DFT results

Compound & System & Theory & Remark & Result \\
\hline
pristine β-Si3N4(10-10) & surface N atom (bonded to 3 Si; 2.0 Å below the adsorbate-free surface's top heavy atom; N-Si 1.73 to 1.78 Å; one of 2 alike) beside reacted WF6 (split into F4W (on N) and 2 × F (on Si)), surface coverage 0.76 nm⁻² & HSE06 ΔSCF on r²SCAN+rVV10 geometries & its lab check passed, but had no case like this; other products may be lower & N 1s BE (vs. E_vac of the adsorbate-free surface, one-point calibration to experiment) 403.57 eV; binding energy offset of the nitrogen 1s photoemission peak from the substrate's own peak -0.02 eV \\
orthorhombic Hf0.5Zr0.5O2 between TiN(111) electrodes with 5.6 more O per nm² & N atom (bonded to 6 Ti at 2.05 to 2.14 Å; 3.0 Å from the defect's centre; 1.1 Å into the electrode from the electrode's outer plane that the polarization points towards) at C on N's site (1.1 Å into the electrode from the electrode's outer plane that the polarization points towards) in a stack & PBEsol ΔSCF on r²SCAN geometries & atoms' shifts narrowly missed their lab check; one small model of the interface; the oxide has a head-to-head domain wall & N 1s XPS peak position in binding energy (E_F = 0, calibrated to one measured peak) 397.77 eV; N 1s binding energy shift with respect to the average peak position within the electrode without the defect 0.53 eV; ΔE_init(N 1s) relative to the mean binding energy inside the electrode of the defect-free cell 0.39 eV; total minus initial-state N 1s core-level shift, both measured from the mean line inside the electrode in the defect-free model 0.14 eV \\
clean AlN(10-10) surface & N atom (in C2H6N; bonded to 2 C, and to Al of the surface) of reacted ZrCp(NMe2)3 (split into C9H17N2Zr (on Al and N) and C2H6N (on Al)), surface coverage 0.59 nm⁻² & HSE06 ΔSCF on r²SCAN+rVV10 geometries & its lab check passed, but had no case like this; other products may be lower & N 1s BE (vs. E_vac of the adsorbate-free surface, one-point calibration to experiment) 402.32 eV; binding energy offset of the nitrogen 1s photoemission peak from the substrate's own peak 1.20 eV \\
clean (010) face of orthorhombic NiSi (Pnma, shortest axis b) & N atom (bonded to 2 C and Zr, and to Si of the surface; one of 2 alike) of intact adsorbed Zr(NMe2)4, surface coverage 0.44 nm⁻² & r²SCAN ΔSCF on r²SCAN+rVV10 geometries & its lab check passed, but had no case like this; the thin slab distorts; the surface is metastable, as it has a lower form; partly dissociated, with a bond stretched by over 18% & N 1s core-level binding energy (CLBE, Fermi-level reference, aligned to one measured peak) 399.02 eV \\
(101) surface of α-cristobalite SiO2 with OCH3 at a coverage of 4.9 nm⁻² & N atom (in C6H6N; bonded to H and C, and to C of the surface; accepting an H bond from O, donating an H bond to O) of reacted aniline (split into C7H9N (with CH3 from the slab, with no bond to the surface) and H (on O)), surface coverage 0.61 nm⁻² & PBEsol ΔSCF on r²SCAN+rVV10 geometries & its lab check passed, but had no case like this; other products may be lower & N 1s BE (vs. E_vac of the adsorbate-free surface, one-point calibration to experiment) 404.05 eV \\
hydroxylated monoclinic ZrO2(-111), with 4.5 bridging OH per nm² & N atom (in C4H13N2Si; bonded to 2 C and Si, and to Zr of the surface) of the adsorbed product of the step O-H* + SiH(NMe2)3 → O-SiH(NMe2)2* + HNMe2, coverage 0.75 per nm² & r²SCAN ΔSCF on r²SCAN+rVV10 geometries & its lab check passed, but had no case like this; the product may have lower forms & N 1s BE (vs. E_vac of the adsorbate-free surface, one-point calibration to experiment) 403.77 eV \\
HfO2/SiO2 on Si0.75Ge0.25(001) pseudomorphically strained to Si & added N atom (bonded to 2 H at 1.00 to 1.01 Å and 1 Si at 1.70 Å; 0.3 Å into the amorphous SiO2 from the Si0.75Ge0.25/SiO2 interface at the channel's upper face) at a Si dangling bond (backed by one Ge, one O and one Si) with added NH2 (charge 0; 0.3 Å into the amorphous SiO2 from the Si0.75Ge0.25/SiO2 interface at the channel's upper face) in a stack & PBEsol ΔSCF on HSE06 geometries & atoms' shifts narrowly missed their lab check; one small model of the interface; the alloy is an ordered stand-in & N 1s core-level energy below the Si0.75Ge0.25 valence band maximum, with one-point calibration to experiment 398.10 eV \\
H-terminated Ge(100)-(2×1) (one H per dimer atom) & N atom (in F2N; bonded to 2 F, and to Ge of the surface) of reacted NF3 (split into F2N (on Ge) and F (on Ge)), surface coverage 0.78 nm⁻² & PBEsol ΔSCF on r²SCAN+rVV10 geometries & other products may be lower; less sure, as electrons probably drifted into a level that the hole pulls down & N 1s BE (vs. E_vac of the adsorbate-free surface, one-point calibration to experiment) 406.40 eV \\
bare GaAs(110) & N atom (bonded to 2 C and Hf; one of 2 alike) of intact adsorbed HfCp(NMe2)3, coverage 0.74 per nm² & HSE06 ΔSCF on r²SCAN+rVV10 geometries & its lab check passed, but had no case like this & N 1s BE (vs. E_vac of the adsorbate-free surface, one-point calibration to experiment) 403.12 eV \\
HfO2 (amorphous, 6.7 surface F per nm²) & N atom (bonded to 2 C and Si, and to Hf of the surface; one of 2 alike) of intact adsorbed SiMe2(NMe2)2, surface coverage 0.84 nm⁻² & r²SCAN ΔSCF on r²SCAN+rVV10 geometries & its lab check passed, but had no case like this; one small patch, and a learned potential made the glass; the surface is metastable, as it has a lower form & N 1s BE (vs. E_vac of the adsorbate-free surface, one-point calibration to experiment) 405.24 eV \\
pristine anatase TiO2(101) & N atom (bonded to 2 C and Si) of intact adsorbed SiH3(NiPr2), surface coverage 0.86 nm⁻² & r²SCAN ΔSCF on r²SCAN+rVV10 geometries & its lab check passed, but had no case like this & N 1s BE (vs. E_vac of the adsorbate-free surface, one-point calibration to experiment) 403.50 eV \\